HISS run on HfSiO4/Si(001) interface with a nearby oxygen vacancy, 1.2 Å on the HfSiO4 side of interface 2, the lower Si(001)/HfSiO4 interface, site bonded to 1 Hf, 1 Si (remark: one site in one model; one charge is only metastable; the same calculation in HSE06 missed its lab check) finished: transition level above valence band of Si (+1/0) = -0.10 eV
DFT-HSE06 run on interstitial H near the interface of SiO2 on Si(110), 0.3 Å into the Si from interface 1, bonded to 1 Si at charge +1, bonded to 1 Si at charge -1 (remark: one site in one model; one charge is only metastable; its rebonding leaves an atom further out short of a bond; this method missed its lab check) finished: transition level above valence band of Si (+1/0) = 1.29 eV, transition level below conduction band of Si (+1/0) = -0.16 eV, transition level above valence band of amorphous SiO2 (+1/0) = 4.82 eV, transition level below conduction band of amorphous SiO2 (+1/0) = 2.65 eV
HISS run on Pt on the Si site near the interface of Si4O5N2 on Si(001), in the silicon, 3.4 Å away from interface 1 (remark: one site in one model) finished: transition level above valence band of Si (+1/0) = 0.14 eV, transition level above valence band of Si (0/-1) = 1.01 eV
HISS run on Si3N4/Si(111) interface with a nearby nitrogen vacancy, distance to interface 1 = 3.2 Å, in a-Si3N4, Si coordination number 3 (remark: one site in one model; the same calculation in HSE06 missed its lab check) finished: transition level above valence band of Si (+1/0) = 0.41 eV, transition level above valence band of Si (0/-1) = 1.16 eV
DFT-r2SCAN run on interstitial H near the HfO2/Si(001) interface, 0.1 Å into the amorphous HfO2 from interface 2, the lower (001) face of Si against HfO2, bonded to 1 O at charge +1, bonded to 1 H at charge -1 (remark: one site in one model; one charge is only metastable; its rebonding leaves an atom further out short of a bond; its depth differs with its charge; the same calculation in HSE06 missed its lab check) finished: transition level above valence band of Si (+1/0) = 1.03 eV
DFT-r2SCAN run on Si vacancy near the interface of Hf0.5Zr0.5O2/SiO2 on Si (001), Si side of interface 1 (upper Si(001) face adjoining SiO2), depth 7.2 Å, site with 4 Si neighbors (remark: one site in one model; one charge is only metastable; a nearby site is lower; a lower state of another sort isn't counted; the same calculation in HSE06 missed its lab check) finished: transition level above valence band of Si (+2/+1) = -0.29 eV
TASK run on missing nitrogen atom with 2 added fluorine atoms near the Si(001)/Si2N2O interface, in the silicon, 0.2 Å away from interface 1 (remark: one site in one model; includes a wider rearrangement of the stack; the same calculation in HSE06 missed its lab check) finished: transition level above valence band of Si (0/-1) = 0.88 eV
DFT-HSE06 run on O vacancy with 2 N in place of 2 O beside it near the interface of Al2O3 on Si(001), interface 1 (upper Si(001) against Al2O3) + 0.2 Å into a-Al2O3 (remark: one site in one model; its rebonding leaves an atom further out short of a bond; this method missed its lab check) finished: transition level above valence band of Si (+2/+1) = 0.08 eV